tetragonal BiSn₄Te₅ (space group I4/m), (110)-oriented surface, thickness t = 21.1 Å; DFT (r2SCAN); surface energy 0.24 J/m2
orthorhombic Cr₄N (space group Fdd2), (110)-oriented surface, thickness t = 9.4 Å; DFT (r2SCAN); surface energy 2.79 J/m2
monoclinic Bi₂Mg (space group C2/m), (001)-oriented surface, thickness t = 8.6 Å; DFT (LDA); surface energy 0.36 J/m2
rhombohedral MgRh₄Sb₂Y (space group R3̄m), (112̄0)-oriented surface, thickness t = 6.7 Å; DFT (r2SCAN) (remark: doubtful: the cells may differ in a second way, such as a distortion that only some of them made, so their differences needn't come from the stated change); surface energy 1.26 J/m2